First-principles data

HISS predicts that interstitial hydrogen near the interface between amorphous HfO2 and the underlying amorphous In3GaZn2O8 (distance to interface 2 = 0.1 Å, in a-HfO2, CN(O) = 1 at q = +1, CN(Hf) = 1 and CN(In) = 1 at q = -1) (remark: one site in one model; shallow levels aren't counted) has a thermodynamically stable charge state for all Fermi levels in the gap of amorphous In3GaZn2O8 of 1 e.